Simulation summary

Calculations on tetragonal UThTe2 in P4/mmm with DFT-r2SCAN yield a heat of formation of -1.06 eV atom⁻¹.
Calculations on PbInF7 in P-1 with r²SCAN+rVV10 yield a conduction-band density of states effective mass of 0.52 m_0, an effective electron mass mn* in the direction of lowest mass of 0.48 m_0, an electron effective mass in the heaviest direction of 0.58 m_0, an interband spacing to the next-higher band at the electron band edge of 1.94 eV, a m*_DOS,h of 16.70 m_0 and a lowest hole effective mass in any crystal direction of 16.20 m_0.
With DFT-HSE06, we obtain for rhombohedral AlBiO3 a calculated smallest valence-to-conduction band separation at the same k-point of 4.11 eV.
Calculations on trigonal Be2CaP2 in P-3m1 with DFT-r2SCAN yield a heat of formation of -0.86 eV atom⁻¹.
Experiment gives Zn2TiO4 (cubic inverse spinel, Fd-3m) an optical gap of 3.56 eV (direct Tauc plot, phase assigned within multiphase powder, diffuse reflectance Tauc plot). Calculations on Zn2TiO4 in Imma with DFT-HSE06 yield a calculated band-gap energy of 3.16 eV.
With DFT-r2SCAN, we obtain for Si: the Si(001) surface with 1 Ge and 3 O added, and 1 Si removed, structure c1e753 an E − E_start of -0.97 eV.
With r²SCAN+rVV10, we obtain for trigonal CdPbTeO6 in P-31c a calculated density of 7.59 g/cm3, an energy above the convex hull of competing phases of 17 meV per atom and a cohesive energy per atom of 3.84 eV atom⁻¹.
With r²SCAN+rVV10, we obtain for orthorhombic NpLi3O5 in Cmcm a net spin moment of 0.00 Bohr magnetons per atom.